[PBEsol (partly with r2SCAN force constants) + T-matrix and Boltzmann transport] zinc-blende InAs [F-43m, No. 216], substitutional boron on the indium site (B_In), defect conc. 1E20/cm³, charge 0 (remark: the same calculation in r2SCAN missed its lab check; the host's gap nearly or wholly closes in this functional): mean rate of pure mass-difference scattering of phonons by defects at 0.5 THz = 0.058 ns⁻¹, mean rate of pure mass-difference scattering of phonons by defects at 1 THz = 1.3 ns⁻¹, mean rate of pure mass-difference scattering of phonons by defects at 1.5 THz = 15 ns⁻¹, mean rate of pure mass-difference scattering of phonons by defects at 2 THz = 40 ns⁻¹
[HSE06 (partly with r2SCAN force constants) + T-matrix and Boltzmann transport] rutile SnO2, substitutional tungsten on the tin site (W_Sn), q = +2, n_def = 1 × 10²⁰ cm⁻³, no scattering by free carriers (remark: the same calculation in r2SCAN missed its lab check on dopants that give free carriers; the change in the bonds probably reaches beyond the atoms calculated): mean rate of pure mass-difference scattering of phonons by defects at 1.5 THz = 0.30 ns⁻¹, mean rate of pure mass-difference scattering of phonons by defects at 2 THz = 1.4 ns⁻¹, mean rate of pure mass-difference scattering of phonons by defects at 3 THz = 19 ns⁻¹, mean rate of pure mass-difference scattering of phonons by defects at 4 THz = 19 ns⁻¹, mean rate of pure mass-difference scattering of phonons by defects at 6 THz = 14 ns⁻¹, mean rate of pure mass-difference scattering of phonons by defects at 8 THz = 11 ns⁻¹
[HSE06 (partly with r2SCAN force constants) + T-matrix and Boltzmann transport] 4H-SiC, substitutional magnesium on the silicon site (Mg_Si), 4H structure, k site of the Si sublattice, defect charge -2, 1e20 defects per cm³, phonon-carrier scattering excluded (remark: the same calculation in r2SCAN missed its lab check on dopants that give free carriers): mean rate of pure mass-difference scattering of phonons by defects at 2 THz = 0.0013 ns⁻¹, mean rate of pure mass-difference scattering of phonons by defects at 3 THz = 0.0067 ns⁻¹, mean rate of pure mass-difference scattering of phonons by defects at 4 THz = 0.022 ns⁻¹, mean rate of pure mass-difference scattering of phonons by defects at 6 THz = 0.13 ns⁻¹, mean rate of pure mass-difference scattering of phonons by defects at 8 THz = 0.75 ns⁻¹, mean rate of pure mass-difference scattering of phonons by defects at 12 THz = 4.1 ns⁻¹
[PBEsol (partly with r2SCAN force constants) + T-matrix and Boltzmann transport] ZnInGaO4 [R3m, No. 160], substitutional yttrium on the indium site (Y_In), ordered structure, neutral charge state, defect concentration 1×10²⁰ cm⁻³ (remark: the same calculation in r2SCAN missed its lab check; the real, disordered material conducts heat much less well): mean rate of pure mass-difference scattering of phonons by defects at 0.5 THz = 0.00084 ns⁻¹, mean rate of pure mass-difference scattering of phonons by defects at 1 THz = 0.013 ns⁻¹, mean rate of pure mass-difference scattering of phonons by defects at 1.5 THz = 0.077 ns⁻¹, mean rate of pure mass-difference scattering of phonons by defects at 2 THz = 0.21 ns⁻¹, mean rate of pure mass-difference scattering of phonons by defects at 3 THz = 8.9 ns⁻¹, mean rate of pure mass-difference scattering of phonons by defects at 4 THz = 5.7 ns⁻¹
[r2SCAN + T-matrix and Boltzmann transport] diamond cubic Si [Fd-3m, No. 227], tin substitutional (Sn_Si), defect conc. 1E20/cm³, charge 0 (remark: this method missed its lab check): mean rate of pure mass-difference scattering of phonons by defects at 1 THz = 0.33 ns⁻¹, mean rate of pure mass-difference scattering of phonons by defects at 1.5 THz = 2.2 ns⁻¹, mean rate of pure mass-difference scattering of phonons by defects at 2 THz = 12 ns⁻¹, mean rate of pure mass-difference scattering of phonons by defects at 3 THz = 310 ns⁻¹, mean rate of pure mass-difference scattering of phonons by defects at 4 THz = 90 ns⁻¹, mean rate of pure mass-difference scattering of phonons by defects at 6 THz = 61 ns⁻¹
[PBEsol (partly with r2SCAN force constants) + T-matrix and Boltzmann transport] zinc-blende Ge0.5Si0.5, substitutional lead on the silicon site (Pb_Si), ordered structure, neutral charge state, defect concentration 1×10²⁰ cm⁻³ (remark: the same calculation in r2SCAN missed its lab check; the real, disordered material conducts heat much less well): mean rate of pure mass-difference scattering of phonons by defects at 0.5 THz = 0.081 ns⁻¹, mean rate of pure mass-difference scattering of phonons by defects at 1 THz = 2.0 ns⁻¹, mean rate of pure mass-difference scattering of phonons by defects at 1.5 THz = 34 ns⁻¹, mean rate of pure mass-difference scattering of phonons by defects at 2 THz = 190 ns⁻¹, mean rate of pure mass-difference scattering of phonons by defects at 3 THz = 33 ns⁻¹, mean rate of pure mass-difference scattering of phonons by defects at 4 THz = 36 ns⁻¹
[r2SCAN + T-matrix and Boltzmann transport] beta-Ga2O3 [C2/m], Er on Ga's site, octahedral Ga site, neutral, 1e20 defects/cm³ (remark: this method missed its lab check; the longest shear waves are probably too slow): mean rate of pure mass-difference scattering of phonons by defects at 1 THz = 0.18 ns⁻¹
[PBEsol (partly with r2SCAN force constants) + T-matrix and Boltzmann transport] wurtzite AlN [P63mc], Hf on Al's site, charge +1, no free-carrier scattering, 1e20 defects/cm³ (remark: the same calculation in r2SCAN missed its lab check on dopants that give free carriers): mean rate of pure mass-difference scattering of phonons by defects at 2 THz = 8.2 ns⁻¹, mean rate of pure mass-difference scattering of phonons by defects at 3 THz = 160 ns⁻¹, mean rate of pure mass-difference scattering of phonons by defects at 4 THz = 440 ns⁻¹, mean rate of pure mass-difference scattering of phonons by defects at 6 THz = 74 ns⁻¹, mean rate of pure mass-difference scattering of phonons by defects at 8 THz = 65 ns⁻¹, mean rate of pure mass-difference scattering of phonons by defects at 12 THz = 72 ns⁻¹